Simulation summary

hybrid DFT (HSE06) predicts that RuRhZnSn (space group F-43m) has a formation energy from the elements of -0.50 eV atom⁻¹. r2SCAN+D3(BJ)-ATM gives MgHfZrIn3 (space group I4/mmm, no. 139) a formation energy from the elements of -0.27 eV atom⁻¹. optB88-vdW gives TaMo5 (space group Cmmm, no. 65) a formation energy from the elements of -0.09 eV atom⁻¹. r2SCAN+D3(BJ) gives Al5N3O3 (space group Pmm2, no. 25) a formation energy from the elements of -2.30 eV atom⁻¹. DFT (r2SCAN) predicts that Ta5Ru (space group P4/mmm) has a formation energy from the elements of -0.20 eV atom⁻¹. DFT (r2SCAN) predicts that TaCoNiCu (space group Pmmm, no. 47) has a formation energy from the elements of 0.02 eV atom⁻¹. DFT-PBEsol gives Co6In2CN (space group Fm-3m, no. 225) a formation energy from the elements of -0.09 eV atom⁻¹. DFT (LDA) gives Zr8Si3Ge (space group P422) (remark: doubtful: it includes the strain energy of another functional's geometry) a formation energy from the elements of -0.82 eV atom⁻¹. DFT (r2SCAN) predicts that CuCN (space group P6mm, no. 183) (remark: doubtful: it includes the strain energy of another functional's geometry) has a formation energy from the elements of 0.32 eV atom⁻¹. Measurements on CuCN (phase not stated) find a formation enthalpy of 96.2 kJ/mol, or 0.332 eV/atom (298 K). optB88-vdW gives ordered MoS1.5Te0.5 (space group Pm, no. 6) (remark: doubtful: it includes the strain energy of another functional's geometry) a formation energy from the elements of -0.83 eV atom⁻¹. vdW-DF3-opt1 predicts that ordered NaBeAs0.5P0.5 (space group C2/m, no. 12) has a formation energy from the elements of -0.47 eV atom⁻¹. MACE-MPA-0 (machine-learned potential) gives SrCuNiZn2 (space group Cmcm, no. 63) a formation energy from the elements of -0.15 eV atom⁻¹. hybrid DFT (HSE06) predicts that VCu (space group P21/m) has a formation energy from the elements of 0.16 eV atom⁻¹. rev-vdW-DF2 predicts that WAg2 (space group Immm, no. 71) has a formation energy from the elements of 0.80 eV atom⁻¹. AM05 predicts that Sc6Cu4AlIn (space group I4/mmm) has a formation energy from the elements of -0.31 eV atom⁻¹. DFT-PBEsol predicts that MoRu3Al2 (space group Cmmm, no. 65) has a formation energy from the elements of -0.46 eV atom⁻¹. TPSS predicts that GeSi11 (space group P-4m2, no. 115) (remark: doubtful: it includes the strain energy of another functional's geometry) has a formation energy from the elements of 0.01 eV atom⁻¹. DFT (r2SCAN) predicts that TiPtAuZn (space group I-4m2, no. 119) has a formation energy from the elements of -0.58 eV atom⁻¹. vdW-DF-C09 gives SrAl2 (space group I41/amd) a formation energy from the elements of -0.29 eV atom⁻¹. BLYP gives Ba2TaO4 (space group I4/mmm, no. 139) a formation energy from the elements of -2.95 eV atom⁻¹. DFT (r2SCAN) predicts that Ga2AsPS6Se2 (space group P1, no. 1) has a formation energy from the elements of -0.42 eV atom⁻¹. DFT (r2SCAN) gives ordered In0.4Al0.6Sb (space group R3m, no. 160) a formation energy from the elements of -0.24 eV atom⁻¹. DFT (r2SCAN) gives AuIrSe2 (space group R-3m) a formation energy from the elements of -0.28 eV atom⁻¹. DFT-PBEsol gives PdAg2Br6 (space group P-31m, no. 162) a formation energy from the elements of -0.41 eV atom⁻¹. PET-MAD-S 1.6 (machine-learned potential) predicts that Cd2Zn5Te7 (space group R3m) has a formation energy from the elements of -0.57 eV atom⁻¹. DFT-PBEsol gives MgCdZnO3 (space group Imm2, no. 44) a formation energy from the elements of -1.69 eV atom⁻¹. DFT (r2SCAN) predicts that Na2AgBi (space group Cmcm, no. 63) has a formation energy from the elements of -0.36 eV atom⁻¹. r2SCAN+SOC predicts that Ti4CuAg (space group P4/mmm, no. 123) has a formation energy from the elements of -0.09 eV atom⁻¹. DFT-PBEsol predicts that Pd5Zn (space group Cmmm) has a formation energy from the elements of -0.23 eV atom⁻¹. MACE-MPA-0 (machine-learned potential) predicts that SrGeSb2O8 (space group C2/m, no. 12) has a formation energy from the elements of -1.75 eV atom⁻¹. DFT-PBEsol gives W3Ta (space group P4/mmm, no. 123) a formation energy from the elements of -0.09 eV atom⁻¹. MS1 gives RaSrPd2O6 (space group P3m1, no. 156) a formation energy from the elements of -1.61 eV atom⁻¹.